Calculations on the (010) surface plane of Ti2Pt3 (No. 63) (4.7 Å thick) with HSE06 (remark: doubtful) yield an electron work function of 4.57 eV. With vdW-DF2, we obtain for the (110) surface plane of Y3RuAu2 (No. 123) (9.8 Å thick) an electron work function of 3.83 eV. Calculations on the (001) surface plane of Na2Li2IrO4 (No. 12) (6.0 Å thick) with r2SCAN yield an electron work function of 2.60 eV. Calculations on the (010) surface plane of Ag2Te2Se (No. 12) (8.2 Å thick) with PBEsol yield an electron work function of 5.03 eV. With HSE06, we obtain for the (010) surface plane of Y6GeTe3Se2 (No. 12) (18.6 Å thick) an electron work function of 2.65 eV. Calculations on the (10-10) surface of Sc4Rh2CuZn (R-3m) (3.9 Å film) with SG4 yield an electron work function of 3.08 eV. With HSE06, we obtain for a film with its surfaces parallel to the (110) planes of RhCo (approx. thickness: 9 Å, orientation: {100} (parent cubic basis)) (remark: doubtful) an electron work function of 4.54 eV. With HSE06, we obtain for the (110) surface plane of Ti5Ru4Rh (No. 123) (6.5 Å thick) an electron work function of 4.59 eV.